DFT results

[r2SCAN meta-GGA] amorphous Zn0.64In0.36O1.18 (remark: a learned potential made the glass): dielectric constant κ (static) = 13.8
[r2SCAN meta-GGA] amorphous La50Pb19Hf17Bi14 oxide (remark: a learned potential made the glass): dielectric constant κ (static) = 23.6